Simulation summary

InGaAl8P8Sb2 (C2) / DFT-r2SCAN / m_e*: 0.39 m₀
TaCoSi (Pnma) / r2SCAN+rVV10 / DOS within ~0.4 eV of E_F: 0.387 states/eV per atom
Mn2Ni4Zn3(001) surface (C2/m), thickness t = 7.4 Å / DFT-HSE06 (remark: doubtful: it includes the strain energy of another functional's geometry) / γ_surf: 1.50 J/m²
Rh3Mg2In (P4/mmm) / optB88-vdW / DOS within ~0.4 eV of E_F: 0.486 states/eV per atom